DFT results

* Ru₂Si (Pnma, orthorhombic), (210) face: r²SCAN workfunction 4.87 eV
* kesterite Ag₂ZnSiSe₄: r²SCAN calculated density 5.38 g cm⁻³, formation energy with respect to competing phases 5 meV atom⁻¹, cohesive energy 3.22 eV atom⁻¹
* CaMn₂SnO₆ (R3, rhombohedral): r2SCAN+U calculated density 5.12 g cm⁻³, formation energy with respect to competing phases 85 meV atom⁻¹
* AuScS₂ (R3̄m, rhombohedral): r²SCAN net spin moment 0.00 μ_B/atom
* SrCaCl₂F₂ (P4/nmm, tetragonal): derived from diffusion Monte Carlo on cohesion (with LDA's fixed nodes) and from the RPA on formation and cohesion (on r2SCAN's orbitals) RPA underestimation of the cohesive energy 0.19 eV atom⁻¹
* MnSnF₄ (Cmc2₁, orthorhombic): r2SCAN+U volume per atom 15.5 Å3/atom
* fcc Hg: the RPA on formation and cohesion (on r2SCAN's orbitals) cohesive energy E_coh from ACFDT-RPA 0.39 eV atom⁻¹, RPA-calculated E_form 0.00 eV atom⁻¹; vs measured: Hg (solid, R-3m): cohesive energy 68 kJ/mol
* zinc-blende InP (F-43m): r²SCAN net spin moment 0.00 μ_B/atom
* Sr₂MgH₆ (P3̄m1, trigonal): r2SCAN+rVV10 energy cost of H₂ loss 0.98 eV per molecule
* cubic CsK₂Sb: r2SCAN+rVV10 net spin moment 0.00 μ_B/atom
* Ta4NbGeB2 (I4/mcm): the RPA on the volume (on r2SCAN's orbitals) equilibrium volume V_0 within the random phase approximation (RPA) 14.07 Å3/atom
* La₄Ni₃Sn₄ (R3, rhombohedral): r²SCAN r2SCAN logarithmically averaged phonon energy ħω_log 6.8 meV, clean-limit London penetration depth (r2SCAN) 144 nm, clean-limit coherence length (r2SCAN) 38 nm, relative spread of the superconducting gap Δ_k across the Fermi surface in r2SCAN 20 %, r2SCAN product λ⟨ω²⟩ of EPC constant and mean square phonon frequency 84 meV²